First-principles data

BaLa4Se5 (space group C2/m) by r2SCAN+rVV10 → n(Ba 5p) per atom summed over filled states 6.0, mean energy of the filled barium 5p states measured from the Fermi level -14.14 eV, n(La 5d) per atom summed over filled states 2.1, n(La 4f) per atom summed over filled states 0.2, mean energy of the filled lanthanum 4f states measured from the Fermi level -2.39 eV, n(Se 4p) per atom summed over filled states 4.6
U3Rh3Sb4 (space group I-43d, No. 220) by r2SCAN → n(U 6d) per atom summed over filled states 2.7, n(U 5f) per atom summed over filled states 2.9, mean energy of the filled uranium 5f states measured from the Fermi level -0.74 eV, n(Rh 4d) per atom summed over filled states 8.3, mean energy of the filled rhodium 4d states measured from the Fermi level -2.71 eV, n(Sb 5s) per atom summed over filled states 1.5
Y2HfRh5Ga2 (space group P4/mbm, No. 127) by r2SCAN → n(Y 4d) per atom summed over filled states 2.0, mean energy of the filled yttrium 4d states measured from the Fermi level -2.64 eV, n(Hf 5d) per atom summed over filled states 2.7, mean energy of the filled hafnium 5d states measured from the Fermi level -2.57 eV, n(Rh 4d) per atom summed over filled states 8.4, mean energy of the filled rhodium 4d states measured from the Fermi level -2.59 eV
rocksalt terbium monoselenide by r2SCAN → n(Tb 5d) per atom summed over filled states 2.3, n(Se 4p) per atom summed over filled states 4.5, mean energy of the filled selenium 4p states measured from the Fermi level -5.28 eV
NiRuGa2 (space group Fm-3m) by r2SCAN → n(Ga 4p) per atom summed over filled states 2.2, mean energy of the filled gallium 4p states measured from the Fermi level -4.85 eV
C8H20Cl4N2Pb (space group P21/c) by r2SCAN+rVV10 → n(Pb 6p) per atom summed over filled states 1.0, band center ε_6p − E_VBM of occupied Pb states -2.95 eV, n(C 2p) per atom summed over filled states 3.0, band center ε_2p − E_VBM of occupied C states -4.69 eV, n(Cl 3p) per atom summed over filled states 5.6, band center ε_3p − E_VBM of occupied Cl states -1.97 eV
CaMgGa4 (space group P-6m2, No. 187) by r2SCAN → n(Ga 4s) per atom summed over filled states 1.2, mean energy of the filled gallium 4s states measured from the Fermi level -6.90 eV, n(Ga 4p) per atom summed over filled states 2.6, mean energy of the filled gallium 4p states measured from the Fermi level -3.26 eV
BaPd2Ga2 (space group I4/mmm, No. 139) by r2SCAN → n(Ba 5p) per atom summed over filled states 5.9, mean energy of the filled barium 5p states measured from the Fermi level -13.41 eV, n(Pd 4d) per atom summed over filled states 9.4, mean energy of the filled palladium 4d states measured from the Fermi level -3.19 eV, n(Ga 4s) per atom summed over filled states 1.3, mean energy of the filled gallium 4s states measured from the Fermi level -6.15 eV
FeNiPt (space group C2, No. 5) by r2SCAN → n(Fe 3d) per atom summed over filled states 6.5, mean energy of the filled iron 3d states measured from the Fermi level -3.46 eV, n(Ni 3d) per atom summed over filled states 8.8, mean energy of the filled nickel 3d states measured from the Fermi level -1.98 eV, n(Pt 5d) per atom summed over filled states 9.1, mean energy of the filled platinum 5d states measured from the Fermi level -3.91 eV
C12H5Cl2N5O7 (space group P-1) by r2SCAN+rVV10 → n(N 2p) per atom summed over filled states 2.2, band center ε_2p − E_VBM of occupied N states -6.68 eV, n(Cl 3p) per atom summed over filled states 5.0, band center ε_3p − E_VBM of occupied Cl states -2.85 eV
K2Zn(SO4)2 (space group P2_1/c, No. 14) by r2SCAN → n(O 2p) per atom summed over filled states 5.0, band center ε_2p − E_VBM of occupied O states -2.76 eV
Sr2AgAu6Zn (space group C2/m, No. 12) by r2SCAN → n(Ag 4d) per atom summed over filled states 9.9, mean energy of the filled silver 4d states measured from the Fermi level -4.86 eV, n(Au 5d) per atom summed over filled states 9.8, mean energy of the filled gold 5d states measured from the Fermi level -4.56 eV, n(Zn 3d) per atom summed over filled states 10, mean energy of the filled zinc 3d states measured from the Fermi level -7.61 eV
PtRhTe2 (space group Amm2, No. 38) by r2SCAN → n(Te 5p) per atom summed over filled states 4.0, mean energy of the filled tellurium 5p states measured from the Fermi level -4.29 eV
WCr4Ga (space group F-43m, No. 216) by r2SCAN → n(Ga 4p) per atom summed over filled states 2.4, mean energy of the filled gallium 4p states measured from the Fermi level -4.05 eV
NbVB4 (space group P6/mmm, No. 191) by r2SCAN → n(Nb 4d) per atom summed over filled states 4.1, mean energy of the filled niobium 4d states measured from the Fermi level -4.57 eV, n(V 3d) per atom summed over filled states 3.9, mean energy of the filled vanadium 3d states measured from the Fermi level -3.37 eV, n(B 2p) per atom summed over filled states 2.5, mean energy of the filled boron 2p states measured from the Fermi level -6.25 eV
tribarium diantimonide (Ba3Sb2) (space group P-3m1, No. 164) by r2SCAN+rVV10 → n(Ba 5p) per atom summed over filled states 6.0, band center ε_5p − E_VBM of occupied Ba states -13.89 eV, n(Sb 5s) per atom summed over filled states 1.8, band center ε_5s − E_VBM of occupied Sb states -8.07 eV, n(Sb 5p) per atom summed over filled states 5.0, band center ε_5p − E_VBM of occupied Sb states -1.28 eV
Y5RuGe2 (space group Pnma, No. 62) by r2SCAN → n(Ge 4p) per atom summed over filled states 3.3, mean energy of the filled germanium 4p states measured from the Fermi level -2.04 eV
PdCuGa (space group C2/m) by r2SCAN → n(Pd 4d) per atom summed over filled states 9.3, mean energy of the filled palladium 4d states measured from the Fermi level -3.48 eV, n(Cu 3d) per atom summed over filled states 9.7, mean energy of the filled copper 3d states measured from the Fermi level -3.00 eV, n(Ga 4s) per atom summed over filled states 1.2, mean energy of the filled gallium 4s states measured from the Fermi level -7.18 eV
C24H20AlCl4P (space group I-4, No. 82) by r2SCAN+rVV10 → n(Al 3p) per atom summed over filled states 1.5, n(C 2p) per atom summed over filled states 3.1, n(P 3p) per atom summed over filled states 2.6, n(H 1s) per atom summed over filled states 0.7, band center ε_1s − E_VBM of occupied H states -4.90 eV, n(Cl 3p) per atom summed over filled states 5.5
CsK2ZrCl8 (space group P2/m, No. 10) by r2SCAN+rVV10 → n(Cs 5p) per atom summed over filled states 6.0, band center ε_5p − E_VBM of occupied Cs states -6.79 eV, n(K 3p) per atom summed over filled states 6.0, band center ε_3p − E_VBM of occupied K states -12.17 eV, n(Zr 4d) per atom summed over filled states 2.4, n(Cl 3p) per atom summed over filled states 5.5
Sr2PtGa7 (space group P-4m2, No. 115) by r2SCAN → n(Pt 5d) per atom summed over filled states 9.1, mean energy of the filled platinum 5d states measured from the Fermi level -3.19 eV, n(Ga 4s) per atom summed over filled states 1.1, mean energy of the filled gallium 4s states measured from the Fermi level -6.64 eV, n(Ga 4p) per atom summed over filled states 2.3, mean energy of the filled gallium 4p states measured from the Fermi level -3.32 eV
HgVO3 (space group P-1) by r2SCAN+rVV10 → n(Hg 5d) per atom summed over filled states 9.9, band center ε_5d − E_VBM of occupied Hg states -5.43 eV, n(V 3d) per atom summed over filled states 2.9, band center ε_3d − E_VBM of occupied V states -3.68 eV, n(O 2p) per atom summed over filled states 4.8, band center ε_2p − E_VBM of occupied O states -2.82 eV
Cs3NaPu2Cl9 (space group P-3m1, No. 164) by r2SCAN+U → n(Cs 5p) per atom summed over filled states 6.0, mean energy of the filled cesium 5p states measured from the Fermi level -10.37 eV, n(Pu 6d) per atom summed over filled states 1.3, mean energy of the filled plutonium 6d states measured from the Fermi level -5.76 eV, n(Pu 5f) per atom summed over filled states 5.6, mean energy of the filled plutonium 5f states measured from the Fermi level -1.45 eV
C3H13CaO11P (space group P2_1, No. 4) by r2SCAN+rVV10 → n(H 1s) per atom summed over filled states 0.4, band center ε_1s − E_VBM of occupied H states -6.17 eV, n(C 2p) per atom summed over filled states 2.4, band center ε_2p − E_VBM of occupied C states -5.36 eV, n(P 3p) per atom summed over filled states 1.1, band center ε_3p − E_VBM of occupied P states -5.20 eV
Sb3O2S2 (space group C2/m, No. 12) by r2SCAN+rVV10 → n(S 3p) per atom summed over filled states 4.6, mean energy of the filled sulfur 3p states measured from the Fermi level -2.89 eV
Cs2NiCrS4 (space group Fddd, No. 70) by r2SCAN+rVV10 → n(S 3p) per atom summed over filled states 4.7, band center ε_3p − E_VBM of occupied S states -3.44 eV
SnGeSe2 (space group Pmn21) by r2SCAN+rVV10 → n(Sn 5s) per atom summed over filled states 1.8, band center ε_5s − E_VBM of occupied Sn states -5.87 eV, n(Sn 5p) per atom summed over filled states 1.9, n(Ge 4s) per atom summed over filled states 1.8, band center ε_4s − E_VBM of occupied Ge states -7.30 eV, n(Ge 4p) per atom summed over filled states 2.0
LaMgAg2 (space group Fm-3m, No. 225) by r2SCAN → n(La 5d) per atom summed over filled states 2.8, mean energy of the filled lanthanum 5d states measured from the Fermi level -1.78 eV, n(La 4f) per atom summed over filled states 0.1, mean energy of the filled lanthanum 4f states measured from the Fermi level -2.26 eV, n(Ag 4d) per atom summed over filled states 9.8, mean energy of the filled silver 4d states measured from the Fermi level -4.98 eV
Ag2CuZnF6 (space group P2_1/c, No. 14) by r2SCAN+U → n(F 2p) per atom summed over filled states 5.7, band center ε_2p − E_VBM of occupied F states -3.82 eV
YCu4Al8Si (space group I4/mmm) by r2SCAN → n(Y 4d) per atom summed over filled states 2.3, mean energy of the filled yttrium 4d states measured from the Fermi level -2.73 eV, n(Cu 3d) per atom summed over filled states 9.7, mean energy of the filled copper 3d states measured from the Fermi level -4.37 eV, n(Al 3p) per atom summed over filled states 2.3, mean energy of the filled aluminum 3p states measured from the Fermi level -3.77 eV
BaCuIn2Ge (space group I4mm, No. 107) by r2SCAN → n(Ba 5p) per atom summed over filled states 5.9, mean energy of the filled barium 5p states measured from the Fermi level -13.63 eV, n(Cu 3d) per atom summed over filled states 9.8, mean energy of the filled copper 3d states measured from the Fermi level -3.09 eV, n(In 5s) per atom summed over filled states 1.3, mean energy of the filled indium 5s states measured from the Fermi level -5.28 eV
rubidium silicide (RbSi) (space group I4_1/acd, No. 142) by r2SCAN → n(Rb 4p) per atom summed over filled states 6.0, band center ε_4p − E_VBM of occupied Rb states -12.19 eV, n(Si 3p) per atom summed over filled states 3.1, band center ε_3p − E_VBM of occupied Si states -1.60 eV